crystal & theory & electronic density of states near the Fermi level (within about 0.2 eV) [states/eV per atom] & average vF [10⁵ m/s] \\
\hline
CrB-type VB & LDA & 0.312 & 3.971 \\